gas-phase reaction GeCl4 + N2H4 → GeCl3NHNH2 + HCl by transition-state theory with Eckart tunneling on ωB97M-V//ωB97X-D3(BJ) (remark: this method missed its lab check on rates) -> base-10 logarithm of the high-pressure-limit probability of reaction per collision at 100 °C -11.9, base-10 logarithm of the high-pressure-limit probability of reaction per collision at 200 °C -10.4, base-10 logarithm of the high-pressure-limit probability of reaction per collision at 300 °C -9.5, base-10 logarithm of the high-pressure-limit probability of reaction per collision at 400 °C -8.8
4-atom platinum nucleus on the clean α-Al2O3(0001) surface, most favorable lying-down configuration by r2SCAN+rVV10 (remark: the flat form isn't level) -> d_min(Pt-Pt) in the cluster 2.46 angstrom, distance to the nearest surface O atom 2.13 angstrom, Σq_Bader over the cluster atoms -0.59 e, sum of the Hirshfeld spin moments of the cluster atoms 0.0 Bohr magnetons, cluster–support adhesion energy, E_adh (gas-phase cluster fixed in the adsorbed geometry as reference, positive for binding) 5.97 eV
gas-phase ion-pair formation e⁻ + MgH(OMe) → Mg(OMe)⁺ + H⁻ + e⁻ by CCSD(T)//ωB97X-D3(BJ) (remark: not checked against measurements) -> 0 K thermochemical threshold energy 9.57 eV
bare Si0.5Ge0.5(100), with buckled dimers (p(2×2)), C atom (bonded to H and 2 C) of intact adsorbed hexafluoroacetylacetone (enol), coverage 0.82 per nm² by r2SCAN on r2SCAN+rVV10 geometries (remark: one random arrangement of the alloy; less sure, as electrons probably drifted into a level that the hole pulls down) -> C Bader charge (core-hole state, incl. hole charge) -1.21 e, Bader electrons gained by the adsorbate upon core-hole creation (overestimates the charge transfer) 0.32
iPrOH adsorbed on Ge(100)-(2×1), with one Cl on each dimer atom, adsorbed without dissociation, 0.78/nm² by r2SCAN+rVV10 (remark: not checked against measurements) -> E_ads (negative for stable adsorption) -0.41 eV
self-trapped holes (a peroxide at charge +2) in amorphous InGaZnO4, on atoms within a few Å of an O site at the top of the valence band, originally bonded to Zn at 1.91 Å, In at 2.04 Å, In at 2.10 Å by DD-PBE0 (remark: a learned potential made the glass; not checked against measurements, and a related check on crystals missed; one site in one model) -> (0/2+) transition level below the conduction band 1.97 eV, (0/2+) transition level above the valence band 1.46 eV
shorted thin-film capacitor of wurtzite-structured Al0.67Sc0.33N(0001) with Ti-terminated TiN(111) as top and bottom electrodes, 8 cation planes thick, ordered alloy with zigzag chains of the rarer cation, rock-salt TiN strained to fit the film, abrupt single-domain model, with 2/3 N added for each outermost cation at its top interface, polarized toward the top interface by LDA on r2SCAN+rVV10 geometries (remark: the same calculation in HSE06 missed its lab check; the electrode is strained by up to 5.6%) -> n-type SBH (polarization away from the interface) 0.43 eV, electron barrier height for polarization directed toward the interface 1.42 eV, hole Schottky barrier height with polarization pointing away from the interface 2.37 eV, hole SBH at the interface on the head side of the polarization vector 1.38 eV
hydroxylated hexagonal La2O3(0001) (10.0 OH/nm²), reaction OH* + BuSH → SBu* + H2O (BuSH = butanethiol), A = 1.20 nm², P = 10 Pa by transition-state theory on ωB97M-V//r2SCAN+rVV10 (remark: r2SCAN+rVV10 missed its lab check on sticking probabilities; an upper limit; includes a rearrangement of the surface; no saddle was found; the slab has a lower form; the surface has many forms, and lower ones may exist) -> log10 of the net turnover frequency in s⁻¹ at 150 °C, neglecting competing reactions 4.4, log10 of the net turnover frequency in s⁻¹ at 250 °C, neglecting competing reactions 4.3, log10 of the net turnover frequency in s⁻¹ at 350 °C, neglecting competing reactions 4.2, log10 of the net turnover frequency in s⁻¹ at 450 °C, neglecting competing reactions 4.1
gas-phase reaction GaMe2Cl + H2O → GaMeCl(OH) + CH4 by CCSD(T)//PBE0-D3(BJ) (remark: not checked against measurements; the barrier from the reactants' complex may be much higher) -> ΔH‡ (298 K), one step, relative to separated reactants 63.1 kJ/mol
a-GaZnO (Ga:Zn = 2:1), Ga atom (bonded to 4 O at 1.80 to 1.93 Å), no defects, quench #1 by HSE06 on r2SCAN geometries (remark: such values missed their lab check; a learned potential made the glass) -> ⁷¹Ga quadrupolar coupling constant C_Q 18.0 MHz
low quartz (SiO2), pair made of O-site N and H in an interstitial position, charge +1, spin 1/2, about C1 symmetry, nucleus: O with 2 Si at 1.58 to 1.63 Å, 2.7 Å from the atom with the most spin by PBEsol on HSE06 geometries -> a_iso(¹⁷O) -0.34 MHz, ¹⁷O dipolar hyperfine coupling T (A∥ = a_iso + 2T) -9.41 MHz, ¹⁷O quadrupole coupling constant -4.86 MHz, site spin magnetisation (Voronoi-cell integration) 0.055 electrons
aqueous cleavage of the Si-O bond of Si(CH(CH3)2)(OH)2-OSiH3 (a cluster model of a low-k film or a silane's monolayer) by water, associative pathway in pure water, 3 extra explicit H2O by ωB97M-V/C-PCM//B3LYP-D4 (remark: this method missed its lab check; the change with temperature is unreliable) -> base-10 logarithm of the per-bond Eyring rate (s⁻¹) in neat water at 80 °C -6.2, base-10 logarithm of the per-bond Eyring rate (s⁻¹) in neat water at 160 °C -4.6